First-principles data

rutile SnO2 [P42/mnm], started as Pnnm; LDA (remark: doubtful: it includes the strain energy of another functional's geometry); energy relative to the rutile phase 0.01 meV per atom
germanium(IV) oxide (GeO2) [I4_1/amd]; MACE-MPA-0 (machine-learned potential); energy relative to the rutile phase 51.34 meV per atom
SiO2 [I41/amd]; GGA-PBEsol; energy relative to the rutile phase 65.96 meV per atom